First-principles data

compound	space group	case	theory	surface energy γ [J/m2]
ordered NiGa$_{0.5}$Al$_{0.5}$(110) surface	Fm$\bar{3}$m, no. 225	no spin	DFT (r2SCAN)	1.51